| formula | space group | functional | result |
|---|---|---|---|
| ScLaYAg | P4mm | DFT (LDA) | DOS within ~0.2 eV of E_F 1.362 states/eV per atom |
| NbZrC | P3m1, trigonal | DFT-HSE06 | DOS within ~0.2 eV of E_F 0.877 states/eV per atom; Fermi-surface average of v_F 3.088 10⁵ m/s |